Calculations on MoTa₃Si₄ (#6) with DFT-PBEsol (remark: doubtful: it includes the strain energy of another functional's geometry) yield a formation energy of -0.43 eV/atom.